Computed values

At the LDA level, polar orthorhombic (Pca21) HfO2 with Sm on 12.5% of the cation sites and compensating vacancies on 3.12% of the O sites (stress-free, one quasi-random Hf28Sm4O62 cell, uniform polarization reversal with oxygen crossing the cation planes, through Pbcm) (remark: not checked against measurements) shows a switching barrier of 173.2 meV per formula unit, an energy of the reversed state relative to the start, with the dopants left in place of 26.3 meV per formula unit and a spontaneous polarization (half the charge switched along c) of 69.9 μC/cm². At the r2SCAN level, an O atom (bonded to 2 Ga and 1 Zn; 3.44 Å from the defect) at interstitial H (charge +1; as a hydroxyl; nearest metals Ga at 2.4 Å, Ga at 2.4 Å, Ga at 2.9 Å, Ga at 3.1 Å and Ga at 3.7 Å) in amorphous ternary oxide containing gallium and zinc in a mole ratio of 1 to 1 (remark: not checked against measurements; a learned potential made the glass; without the cell's charged background, about 0.2 eV higher per unit of positive charge; with the core hole its sign may differ) shows an initial-state O 1s binding-energy shift (relative to its element's mean in the defect-free film) of -0.12 eV and an initial-state O 1s binding-energy shift (relative to the same atom without the defect) of 0.05 eV. According to HISS + one-dimensional multiphonon theory with HSE06 coupling, Cl_{C}–V_{C} in 4H-SiC (hh configuration (hexagonal C site + hexagonal C site), total magnetic moment 1 μB for q = +2 and 0 μB for q = +1, metastable configuration for q = +2) (remark: other routes probably dominate; such values missed their lab check badly, and real capture can be far faster) has a direct multiphonon capture cross-section at 300 K (electron capture at charge +2) of 2.8e-21 cm². At the rev-vdW-DF2 level, the reaction AlH2Cl* → AlHCl* + H* on Al-terminated RuAl(100) (remark: this method missed its lab check) shows an activation barrier from the adsorbed reactant of 0.96 eV and an energy of the transition state relative to the gas-phase reactant of -1.47 eV.